First-principles data

Compound	Space group	System	Functional	Surface energy σ [J/m2]
AgCuIn2Se4	I-42m	(102) surface, ending in Se over AgCuIn2Se2	r2SCAN+rVV10	0.49